[MACE-MPA-0 (machine-learned potential)] Hf2ZrSiO8 in I-4m2: volume = 12.3 Å³ per atom
[PBE+D3(BJ)] ordered W₀.₅Mo₀.₅S₂ in P6̄m2, pressure: 1 GPa: lattice constant a = 3.142 Å, lattice constant c = 11.95 Å, density = 6.631 g/cm³, mean distance to the nearest neighbour = 2.400 Å, shortest distance from Mo to its first shell of neighbours = 2.396 Å, longest distance from Mo to its first shell of neighbours = 2.396 Å
[mBJ] LaAlTa2Se8 in C2: calculated smallest direct gap = 0.963 eV
[DFT-PBEsol] NaCuI2O6 in Pc: mean distance from the Cu site to its 4 nearest neighbours = 2.145 Å
[PET-OMAD-S (machine-learned potential)] ordered Sn₀.₂Ge₀.₈Se₀.₂Te₀.₈ in Cm, (010) in-plane biaxial strain of -2%: energy relative to the unstrained cell = 5.261 meV/atom, mean in-plane stress, positive in tension = -1.655 GPa
[SevenNet-l3i5 (machine-learned potential)] Mn₂FeLiO₆ in R3: shear modulus (Hill average) = 65.64 GPa, Young's modulus (Hill average) = 168.6 GPa, elastic constant C11 = 236.7 GPa, elastic constant C12 = 95.25 GPa, elastic constant C13 = 72.27 GPa, elastic constant C33 = 222.5 GPa
[DFT (r2SCAN)] As₂O₃ (arsenic(III) oxide) in P3̄m1: density = 5.677 g/cm³, mean distance to the nearest neighbour = 2.089 Å, lattice constant a = 3.557 Å, lattice constant c = 5.282 Å, mean distance from the As site to its 4 nearest neighbours = 2.117 Å [experimental value: As2O3 (phase not stated): density = 3.86 g/cm³ (printed as specific gravity)]
[MACE-MPA-0 (machine-learned potential)] VNb2TaO8 in P2/m, -1% biaxial strain in the (100) plane: volume = 12.1 Å³ per atom